Formula & Space group & Method & Remark & Magnetic moment per atom [μB/atom] \\
\hline
In$_3$Ir$_4$Sb$_3$Te$_6$ & R3, No. 146 & r2SCAN & - & 0.0 \\
manganese vanadium nitride (MnV$_2$N$_3$) & Cmcm, No. 63 & r2SCAN & - & 0.0 \\
SrV$_2$O$_6$ (strontium metavanadate) & C2/m, No. 12 & r2SCAN & - & 0.0 \\
BAsO$_3$ & P2$_1$2$_1$2$_1$, No. 19 & r2SCAN & - & 0.0 \\
rhenium boride (Re$_2$B) & C2/m, No. 12 & r2SCAN & - & 0.0 \\
CuSbSe & Pnma, No. 62 & r²SCAN+rVV10 & - & 0.0 \\
barium cadmium telluride (BaCdTe$_2$) & P3m1, No. 156 & r²SCAN+rVV10 & - & 0.0 \\
strontium tin selenide (SrSnSe$_2$) & R$\bar{3}$m, No. 166 & r2SCAN & - & 0.0 \\
Ti$_4$Ag$_3$ intermetallic & I4/mmm, No. 139 & r2SCAN & - & 0.0 \\
zinc manganese nitride (ZnMn$_4$N$_5$) & I4/m, No. 87 & r2SCAN & - & 0.0 \\
zirconium tantalum nitride (Zr$_6$TaN$_7$) & R$\bar{3}$, No. 148 & r2SCAN & - & 0.0 \\
Cs$_2$HgGeTe$_4$ & Fddd, No. 70 & r²SCAN+rVV10 & - & 0.0 \\
ZnSi8P & P-3m1 & r2SCAN & - & 0.0 \\
V$_3$SiB$_6$O$_{12}$NI & I$\bar{4}$c2, No. 120 & r²SCAN+U & the magnetic order is undecided & 0.0 \\
Cd4Si2O7F2 & P21/c & r2SCAN & - & 0.0 \\
Be16BC7 & R-3m & r2SCAN & - & 0.0 \\
SrCrRhO4 & Pnma & r2SCAN & - & 0.0 \\
tungsten iridium boride (W$_5$Ir$_2$B$_{14}$) & Cmcm, No. 63 & r2SCAN & - & 0.0 \\
InGeS & P$\bar{3}$m1, No. 164 & r²SCAN+rVV10 & - & 0.0 \\
Ga$_4$Ge$_3$O$_{12}$ & C2/m, No. 12 & r2SCAN & - & 0.0 \\
NbSbO$_5$ & P2$_1$/c, No. 14 & HSE06 & - & 0.0 \\
thorium scandium germanide (ThScGe$_2$) & Pmmn, No. 59 & r2SCAN & - & 0.0 \\
Ti$_3$SbB$_3$O$_{13}$ & R3, No. 146 & r2SCAN & - & 0.0 \\
cesium copper oxide (Cs$_4$Cu$_6$O$_5$) & P$\bar{6}$2c, No. 190 & r²SCAN+U & - & 0.0 \\
YO (yttrium monoxide) & Fm$\bar{3}$m, No. 225 & PBEsol & - & 0.0 \\
Rb4Li6Mg5H7F13 & Pmmm & r²SCAN+rVV10 & - & 0.0 \\
KAgV$_2$Te$_2$O$_{12}$ & Cm, No. 8 & r²SCAN+U & - & 0.0 \\
Ca3Mg6SnGeSi3 & P63 & r2SCAN & - & 0.0 \\
yttrium rhodium germanide (YRhGe) & Pnma, No. 62 & r2SCAN & - & 0.0 \\
sodium manganese selenide (NaMnSe$_2$) & R$\bar{3}$m, No. 166 & r2SCAN & - & 1.0 \\
strontium scandium selenide (SrSc$_2$Se$_4$) & P2/m, No. 10 & r²SCAN+rVV10 & - & 0.0 \\
TaSi$_2$ (tantalum disilicide) & Cccm, No. 66 & r2SCAN & - & 0.0 \\